Compound, Case, Theory, Remark, Result
insertion channel of the gas-phase SiH2 + RhCl(PF3)2 reaction leading to Rh(SiH2Cl)(PF3)2, -, transition-state theory with Eckart tunneling on PW6B95-D3(BJ)//ωB97X-D3(BJ), "the same calculation in ωB97M-V missed its lab check on rates; in ωB97M-V at 300 °C it's limited by collisions, so only an upper bound; overstated, as the saddle lies below the reactants; may be far slower at low pressure", "log10 of the rate constant in cm³ molecule⁻¹ s⁻¹ (100 °C, high-pressure limit) -9.4; log10 of the rate constant in cm³ molecule⁻¹ s⁻¹ (200 °C, high-pressure limit) -9.3; log10 of the rate constant in cm³ molecule⁻¹ s⁻¹ (300 °C, high-pressure limit) -9.3; log10 of the rate constant in cm³ molecule⁻¹ s⁻¹ (400 °C, high-pressure limit) -9.2"
the gas-phase abstraction Ta((CH3)3CN)(N(CH3)2)3 + H → Ta((CH3)3CN)(CH3NCH2)(N(CH3)2)2 + H2, -, transition-state theory with Eckart tunneling on PBE0-D3(BJ)//ωB97X-D3(BJ), not checked against measurements, "log10 of the rate constant in cm³ molecule⁻¹ s⁻¹ (100 °C, high-pressure limit) -10.5; log10 of the rate constant in cm³ molecule⁻¹ s⁻¹ (200 °C, high-pressure limit) -10.4; log10 of the rate constant in cm³ molecule⁻¹ s⁻¹ (300 °C, high-pressure limit) -10.3; log10 of the rate constant in cm³ molecule⁻¹ s⁻¹ (400 °C, high-pressure limit) -10.2"
protolytic elimination of HCl from SiCl(CH3)3 + HCOOH to form Si(CH3)3(OCHO) in the gas phase, -, transition-state theory with Eckart tunneling on PBE0-D3(BJ)//ωB97X-D3(BJ), the same calculation in ωB97M-V missed its lab check on rates, "log10 of the rate constant in cm³ molecule⁻¹ s⁻¹ (100 °C, high-pressure limit) -28.5; log10 of the rate constant in cm³ molecule⁻¹ s⁻¹ (200 °C, high-pressure limit) -25.7; log10 of the rate constant in cm³ molecule⁻¹ s⁻¹ (300 °C, high-pressure limit) -23.8; log10 of the rate constant in cm³ molecule⁻¹ s⁻¹ (400 °C, high-pressure limit) -22.5"
gas-phase reaction WCl5 + C6H5OH → W(OC6H5)Cl4 + HCl, "second reactant: a molecular model of a phenolic hydroxyl; surface modeled: an oxidised carbon mask, or a resist", transition-state theory with Eckart tunneling on PBE0-D3(BJ)//ωB97X-D3(BJ), not checked against measurements; strong spin-orbit coupling is left out, "log10 of the rate constant in cm³ molecule⁻¹ s⁻¹ (100 °C, high-pressure limit) -15.9; log10 of the rate constant in cm³ molecule⁻¹ s⁻¹ (200 °C, high-pressure limit) -15.8; log10 of the rate constant in cm³ molecule⁻¹ s⁻¹ (300 °C, high-pressure limit) -15.7; log10 of the rate constant in cm³ molecule⁻¹ s⁻¹ (400 °C, high-pressure limit) -15.6"
the gas-phase silylation MoOF4 + SiH4 → MoO(SiH3)F3 + HF, -, transition-state theory with Eckart tunneling on r2SCAN-D4//ωB97X-D3(BJ) (ωB97X-V for some structures), not checked against measurements, "log10 of the rate constant in cm³ molecule⁻¹ s⁻¹ (100 °C, high-pressure limit) -36.6; log10 of the rate constant in cm³ molecule⁻¹ s⁻¹ (200 °C, high-pressure limit) -31.6; log10 of the rate constant in cm³ molecule⁻¹ s⁻¹ (300 °C, high-pressure limit) -28.2; log10 of the rate constant in cm³ molecule⁻¹ s⁻¹ (400 °C, high-pressure limit) -25.8"
gas-phase abstraction Ru(PhEt)(chd) + OH → Ru(cyclo[C(CHCH3)CHCHCHCHCH])(chd) + H2O, "PhEt: ethylbenzene, chd: 1,3-cyclohexadiene", transition-state theory with Eckart tunneling on PW6B95-D3(BJ)//ωB97X-D3(BJ), "not checked against measurements; in ωB97M-V at 300 °C it's limited by collisions, so only an upper bound; overstated, as the saddle lies below the reactants; a second search found a slower path, over a saddle", "log10 of the rate constant in cm³ molecule⁻¹ s⁻¹ (100 °C, high-pressure limit) -9.3; log10 of the rate constant in cm³ molecule⁻¹ s⁻¹ (200 °C, high-pressure limit) -9.2; log10 of the rate constant in cm³ molecule⁻¹ s⁻¹ (300 °C, high-pressure limit) -9.2; log10 of the rate constant in cm³ molecule⁻¹ s⁻¹ (400 °C, high-pressure limit) -9.4"
oxidative addition reaction Ni(CO)3 + CH3CH2I → Ni(C2H5)I(CO)3 in the gas phase, -, transition-state theory with Eckart tunneling on r2SCAN-D4//ωB97X-D3(BJ), the same calculation in ωB97M-V missed its lab check on rates; may be far slower at low pressure; backside and radical paths weren't searched, "log10 of the rate constant in cm³ molecule⁻¹ s⁻¹ (100 °C, high-pressure limit) -24.5; log10 of the rate constant in cm³ molecule⁻¹ s⁻¹ (200 °C, high-pressure limit) -22.4; log10 of the rate constant in cm³ molecule⁻¹ s⁻¹ (300 °C, high-pressure limit) -21.0; log10 of the rate constant in cm³ molecule⁻¹ s⁻¹ (400 °C, high-pressure limit) -20.0"
the gas-phase ligand exchange Rh(CH2CHCH2)3 + AlH(CH3)2 → RhH(CH2CHCH2)2 + Al(CH2CHCH2)(CH3)2, -, transition-state theory with Eckart tunneling on PBE0-D3(BJ)//ωB97X-D3(BJ), not checked against measurements, "log10 of the rate constant in cm³ molecule⁻¹ s⁻¹ (100 °C, high-pressure limit) -17.3; log10 of the rate constant in cm³ molecule⁻¹ s⁻¹ (200 °C, high-pressure limit) -17.0; log10 of the rate constant in cm³ molecule⁻¹ s⁻¹ (300 °C, high-pressure limit) -16.7; log10 of the rate constant in cm³ molecule⁻¹ s⁻¹ (400 °C, high-pressure limit) -16.5"
the gas-phase reaction Hf(CH3O)3Cp + cyclo[CH2SiH2CH2SiH2] → Hf(CH2SiH2CH2SiH2OCH3)(CH3O)2Cp, second reactant: a molecular model of a carbosilane ring of two Si; surface modeled: a low-k organosilicate, transition-state theory with Eckart tunneling on ωB97M-V//ωB97X-D3(BJ), not checked against measurements, "log10 of the rate constant in cm³ molecule⁻¹ s⁻¹ (100 °C, high-pressure limit) -23.6; log10 of the rate constant in cm³ molecule⁻¹ s⁻¹ (200 °C, high-pressure limit) -22.2; log10 of the rate constant in cm³ molecule⁻¹ s⁻¹ (300 °C, high-pressure limit) -21.3; log10 of the rate constant in cm³ molecule⁻¹ s⁻¹ (400 °C, high-pressure limit) -20.6"
the gas-phase silylation TaBr5 + SiH2Cl2 → Ta(SiHCl2)Br4 + HBr, -, transition-state theory with Eckart tunneling on ωB97M-V//ωB97X-D3(BJ), not checked against measurements, "log10 of the rate constant in cm³ molecule⁻¹ s⁻¹ (100 °C, high-pressure limit) -34.5; log10 of the rate constant in cm³ molecule⁻¹ s⁻¹ (200 °C, high-pressure limit) -30.3; log10 of the rate constant in cm³ molecule⁻¹ s⁻¹ (300 °C, high-pressure limit) -27.5; log10 of the rate constant in cm³ molecule⁻¹ s⁻¹ (400 °C, high-pressure limit) -25.6"
gas-phase ligand-exchange reaction MoO2F2 + Zn(C2H5)2 → MoO2(C2H5)F + Zn(C2H5)F, -, transition-state theory with Eckart tunneling on PW6B95-D3(BJ)//ωB97X-D3(BJ), "not checked against measurements; a lower saddle may exist; overstated, as the saddle lies below the reactants", "log10 of the rate constant in cm³ molecule⁻¹ s⁻¹ (100 °C, high-pressure limit) -14.1; log10 of the rate constant in cm³ molecule⁻¹ s⁻¹ (200 °C, high-pressure limit) -14.3; log10 of the rate constant in cm³ molecule⁻¹ s⁻¹ (300 °C, high-pressure limit) -14.5; log10 of the rate constant in cm³ molecule⁻¹ s⁻¹ (400 °C, high-pressure limit) -14.6"
the gas-phase oxidative addition Ru(CO)3 + H2 → RuH2(CO)3, -, transition-state theory with Eckart tunneling on ωB97M-V//ωB97X-D3(BJ), "this method missed its lab check on rates; in ωB97M-V at 300 °C it's limited by collisions, so only an upper bound; overstated, as the saddle lies below the reactants; may be far slower at low pressure", "log10 of the rate constant in cm³ molecule⁻¹ s⁻¹ (100 °C, high-pressure limit) -8.8; log10 of the rate constant in cm³ molecule⁻¹ s⁻¹ (200 °C, high-pressure limit) -8.8; log10 of the rate constant in cm³ molecule⁻¹ s⁻¹ (300 °C, high-pressure limit) -8.7; log10 of the rate constant in cm³ molecule⁻¹ s⁻¹ (400 °C, high-pressure limit) -8.7"
gas-phase ligand-exchange reaction MoOF4 + Al(CH3)3 → MoO(CH3)F3 + Al(CH3)2F, -, transition-state theory with Eckart tunneling on PBE0-D3(BJ)//ωB97X-D3(BJ), "not checked against measurements; overstated, as the saddle lies below the reactants", "log10 of the rate constant in cm³ molecule⁻¹ s⁻¹ (100 °C, high-pressure limit) -9.5; log10 of the rate constant in cm³ molecule⁻¹ s⁻¹ (200 °C, high-pressure limit) -9.7; log10 of the rate constant in cm³ molecule⁻¹ s⁻¹ (300 °C, high-pressure limit) -10.4; log10 of the rate constant in cm³ molecule⁻¹ s⁻¹ (400 °C, high-pressure limit) -10.9"
the gas-phase oxidative addition Co(CH2CHCH2)(CO)2 + H2 → CoH2(CH2CHCH2)(CO)2, -, transition-state theory with Eckart tunneling on ωB97M-V//ωB97X-D3(BJ), this method missed its lab check on rates; may be far slower at low pressure, "log10 of the rate constant in cm³ molecule⁻¹ s⁻¹ (100 °C, high-pressure limit) -16.3; log10 of the rate constant in cm³ molecule⁻¹ s⁻¹ (200 °C, high-pressure limit) -15.4; log10 of the rate constant in cm³ molecule⁻¹ s⁻¹ (300 °C, high-pressure limit) -14.8; log10 of the rate constant in cm³ molecule⁻¹ s⁻¹ (400 °C, high-pressure limit) -14.4"
gas-phase reaction Si(CH3)2(N(CH3)2)2 + HOSiH2OSiH2OH → Si(CH3)2(N(CH3)2)(OSiH2OSiH2OH) + HN(CH3)2, second reactant: a molecular model of a pair of neighbouring silanols; surface modeled: silica, transition-state theory with Eckart tunneling on PBE0-D3(BJ)//ωB97X-D3(BJ), "not checked against measurements; a proton relay through the neighboring OH wasn't searched, and can be far lower; part of the path wasn't followed, so the barrier may be higher", "log10 of the rate constant in cm³ molecule⁻¹ s⁻¹ (100 °C, high-pressure limit) -21.4; log10 of the rate constant in cm³ molecule⁻¹ s⁻¹ (200 °C, high-pressure limit) -20.7; log10 of the rate constant in cm³ molecule⁻¹ s⁻¹ (300 °C, high-pressure limit) -20.1; log10 of the rate constant in cm³ molecule⁻¹ s⁻¹ (400 °C, high-pressure limit) -19.7"
the gas-phase protolysis TaCl5 + HI → TaCl4I + HCl, -, transition-state theory with Eckart tunneling on r2SCAN-D4//ωB97X-D3(BJ), the same calculation in ωB97M-V missed its lab check on rates, "log10 of the rate constant in cm³ molecule⁻¹ s⁻¹ (100 °C, high-pressure limit) -16.0; log10 of the rate constant in cm³ molecule⁻¹ s⁻¹ (200 °C, high-pressure limit) -15.4; log10 of the rate constant in cm³ molecule⁻¹ s⁻¹ (300 °C, high-pressure limit) -14.9; log10 of the rate constant in cm³ molecule⁻¹ s⁻¹ (400 °C, high-pressure limit) -14.6"
gas-phase abstraction pathway from SiH(CH3)3 + H to Si(CH3)3 + H2, -, transition-state theory with Eckart tunneling on CCSD(T)//ωB97X-D3(BJ), this method's rates of abstraction were about tenfold off measurements; a lower saddle may exist, "log10 of the rate constant in cm³ molecule⁻¹ s⁻¹ (100 °C, high-pressure limit) -12.4; log10 of the rate constant in cm³ molecule⁻¹ s⁻¹ (200 °C, high-pressure limit) -11.9; log10 of the rate constant in cm³ molecule⁻¹ s⁻¹ (300 °C, high-pressure limit) -11.6; log10 of the rate constant in cm³ molecule⁻¹ s⁻¹ (400 °C, high-pressure limit) -11.3"
the gas-phase addition WO2Cl2 + SiH4 → W(SiH3O)(OH)Cl2, -, transition-state theory with Eckart tunneling on PW6B95-D3(BJ)//ωB97X-D3(BJ), "not checked against measurements; needs a change of spin, so may be far slower; may be far slower at low pressure; a path in another spin may be far faster; strong spin-orbit coupling is left out", "log10 of the rate constant in cm³ molecule⁻¹ s⁻¹ (100 °C, singlet path, high-pressure limit) -41.0; log10 of the rate constant in cm³ molecule⁻¹ s⁻¹ (200 °C, singlet path, high-pressure limit) -35.3; log10 of the rate constant in cm³ molecule⁻¹ s⁻¹ (300 °C, singlet path, high-pressure limit) -31.5; log10 of the rate constant in cm³ molecule⁻¹ s⁻¹ (400 °C, singlet path, high-pressure limit) -28.8"
gas-phase reaction between RuO4 and SiH2Cl2 yielding the addition product RuO3(SiH2ClO)Cl, -, transition-state theory with Eckart tunneling on PBE0-D3(BJ)//ωB97X-D3(BJ), not checked against measurements; may be far slower at low pressure, "log10 of the rate constant in cm³ molecule⁻¹ s⁻¹ (100 °C, high-pressure limit) -29.6; log10 of the rate constant in cm³ molecule⁻¹ s⁻¹ (200 °C, high-pressure limit) -26.3; log10 of the rate constant in cm³ molecule⁻¹ s⁻¹ (300 °C, high-pressure limit) -24.1; log10 of the rate constant in cm³ molecule⁻¹ s⁻¹ (400 °C, high-pressure limit) -22.5"
gas-phase abstraction pathway from MoCl5 + H to MoCl4 + HCl, -, transition-state theory with Eckart tunneling on PBE0-D3(BJ)//ωB97X-D3(BJ), not checked against measurements, "log10 of the rate constant in cm³ molecule⁻¹ s⁻¹ (100 °C, high-pressure limit) -9.8; log10 of the rate constant in cm³ molecule⁻¹ s⁻¹ (200 °C, high-pressure limit) -9.9; log10 of the rate constant in cm³ molecule⁻¹ s⁻¹ (300 °C, high-pressure limit) -9.9; log10 of the rate constant in cm³ molecule⁻¹ s⁻¹ (400 °C, high-pressure limit) -9.9"
gas-phase abstraction from InCl3 by SiH3 to form InCl2 and SiH3Cl, -, transition-state theory with Eckart tunneling on CCSD(T)//ωB97X-D3(BJ), "this method's rates of abstraction were about tenfold off measurements; overstated, as the saddle lies below the reactants; its basis overbinds saddles with such heavy atoms, so the barrier is probably too low", "log10 of the rate constant in cm³ molecule⁻¹ s⁻¹ (100 °C, high-pressure limit) -10.7; log10 of the rate constant in cm³ molecule⁻¹ s⁻¹ (200 °C, high-pressure limit) -11.2; log10 of the rate constant in cm³ molecule⁻¹ s⁻¹ (300 °C, high-pressure limit) -11.5; log10 of the rate constant in cm³ molecule⁻¹ s⁻¹ (400 °C, high-pressure limit) -11.7"
silyl-transfer reaction NbBr5 + SiH4 → Nb(SiH3)Br4 + HBr in the gas phase, -, transition-state theory with Eckart tunneling on PW6B95-D3(BJ)//ωB97X-D3(BJ), not checked against measurements, "log10 of the rate constant in cm³ molecule⁻¹ s⁻¹ (100 °C, high-pressure limit) -28.1; log10 of the rate constant in cm³ molecule⁻¹ s⁻¹ (200 °C, high-pressure limit) -24.9; log10 of the rate constant in cm³ molecule⁻¹ s⁻¹ (300 °C, high-pressure limit) -22.8; log10 of the rate constant in cm³ molecule⁻¹ s⁻¹ (400 °C, high-pressure limit) -21.3"
the gas-phase reaction HfI4 + SiF(OSiH3)3 → HfFI3 + SiI(OSiH3)3, second reactant: a molecular model of a fluoride; surface modeled: silica, transition-state theory with Eckart tunneling on PBE0-D3(BJ)//ωB97X-D3(BJ), "not checked against measurements; another of the model's groups binds in the highest saddle, which may lie too low", "log10 of the rate constant in cm³ molecule⁻¹ s⁻¹ (100 °C, high-pressure limit) -24.4; log10 of the rate constant in cm³ molecule⁻¹ s⁻¹ (200 °C, high-pressure limit) -22.7; log10 of the rate constant in cm³ molecule⁻¹ s⁻¹ (300 °C, high-pressure limit) -21.6; log10 of the rate constant in cm³ molecule⁻¹ s⁻¹ (400 °C, high-pressure limit) -20.8"
gas-phase reaction CH3CH2SH + Si(O)(OSiH3)3 → CH2CH2SH + Si(OH)(OSiH3)3, "second reactant: a molecular model of a non-bridging oxygen, which is an Si-O radical; surface modeled: silica", transition-state theory with Eckart tunneling on PBE0-D3(BJ)//ωB97X-D3(BJ), "not checked against measurements; overstated, as the saddle lies below the reactants", "log10 of the rate constant in cm³ molecule⁻¹ s⁻¹ (100 °C, high-pressure limit) -13.4; log10 of the rate constant in cm³ molecule⁻¹ s⁻¹ (200 °C, high-pressure limit) -14.1; log10 of the rate constant in cm³ molecule⁻¹ s⁻¹ (300 °C, high-pressure limit) -14.6; log10 of the rate constant in cm³ molecule⁻¹ s⁻¹ (400 °C, high-pressure limit) -14.8"